{"formula": "α-cristobalite SiO2(101) surface with 4.9 single silanol groups per nm²", "case": "band of the rock of CH3 bonded to Si (mixed with the antisymmetric Si-C stretch of CH3 bonded to Si; the 3rd highest in wavenumber of 3 such; one mode per cell) at the reacting site before the step O-SiMe3* + WF6 → O-WF5* + SiMe3F (earlier: SiMe3(NMe2) binds at O-H and loses NMe2 as HNMe2), supercell cross-section 1.6 nm²", "xc": "DFT-PBEsol", "remark": "not checked against measurements; rough, from few k-points", "IR intensity per cell summed over both in-plane directions [km/mol]": 12}